Experiment gives BaO (rock salt, Fm-3m) a bulk modulus of 73.97 GPa (296 K, adiabatic, Hill average of single-crystal constants, ultrasonic pulse). Within GGA-PBEsol, NiAs-type barium monoxide (P6$_{3}$/mmc) is found to have a compression modulus of 76 GPa. Within r²SCAN, Ag2SeS (I-42d) is found to have a ρ of 5.63 g/cm³, a decomposition energy (negative if stable) of 207 meV per atom, a cohesion energy of 2.70 eV per atom and a density of states at the Fermi energy of 0.90 per eV per atom. BaSmPt$_{4}$ (F$\bar{4}$3m) (pair: Ba Sm) was studied in a learned potential, where its lowest two-atom swap energy from a machine-learned potential (MLIP-relaxed cells, no DFT relaxation) equals -0.94 eV and its machine-learned potential energy difference, lowest competing ordering minus the given structure, in cells relaxed by that potential and not by DFT (smallest cells, or any size if clearly below that structure) equals -62 meV per atom. RbAg$_{2}$NbS$_{4}$ (I222) was studied in r²SCAN, where its total magnetic moment per atom equals 0.00 μB per atom.